trigonal Zr10AlSi6Sn (P-31m) by SevenNet-l3i5 (machine-learned potential) → heat of formation -0.7 eV atom⁻¹
monoclinic Co2BiNa3O6 (C2/m) by PBE+U → heat of formation -1.6 eV atom⁻¹
Li2PbGeSe4 (I-4) by PBE (remark: doubtful: it includes the strain energy of another functional's geometry) → heat of formation -0.7 eV atom⁻¹
HfWTi2O8 (Cm) by LDA → heat of formation -3.2 eV atom⁻¹